MgGaAlO4 (C2/m), Cd substituting for Ga, 1 in 6; EV93; net spin moment of the cell 0.997 μB; largest spin moment on one atom 0.214 μB
ScBa₂AsO₆ (No. 225), substitutional fluorine on the oxygen site, substitution level 1/24; r²SCAN+rVV10; net spin moment of the cell 1 μB; largest spin moment on one atom 0.189 μB
MoWSeTe₃ (No. 187), substitutional vanadium on the tungsten site (next to 6 Te), substitution level 1/6; r²SCAN+rVV10 (remark: doubtful: the moment doesn't fit the electron count, so bands are partly filled on this k-mesh); net spin moment of the cell 0.748 μB; largest spin moment on one atom 0.796 μB
MgZrTiO5 (Cmc21), N substituting for O (site 5 of 5), 3.33% N; GGA-PBEsol; net spin moment of the cell 1 μB; largest spin moment on one atom 0.591 μB